Computed values

Task: estimate the LDA result for BaAuSn3 [No. 107].
Answer: energy of formation -0.58 eV/atom

Q: What does PET-MAD-S 1.6 (machine-learned potential) give for HfV2C2 [R-3m]?
A: The shear modulus (Hill average) is 115.0 GPa, the Young's modulus (Hill average) is 287.9 GPa, the elastic constant C11 is 432.1 GPa, the elastic constant C12 is 84.57 GPa, the elastic constant C13 is 84.69 GPa and the elastic constant C33 is 368.4 GPa.

Task: estimate the PBEsol result for Ca2AuAl7 [P-4m2].
Answer: energy of formation -0.31 eV/atom

Task: estimate the rSCAN result for Cs2AuH [No. 166].
Answer: calculated band gap 2.22 eV